First-principles data

[transition-state theory on HSE06-D3(BJ)//r2SCAN+rVV10] amorphous SiO2 with 4.1 OH/nm², bis(1-dimethylamino-2-propoxo)nickel adsorbed on a full inhibitor layer of (dimethylamino)trimethylsilane (bound by SiMe3(NMe2) + H* → SiC3H9* + C2H7N; 2.8 per nm²), less one molecule per cell,, surface cell area 1.45 nm², p = 10 Pa (remark: not checked against measurements; one patch of a glass that a learned potential made; the slab has a lower form; with estimated vibrations): lg θeq for molecular adsorption at 250 °C, with no reactions considered = -6.6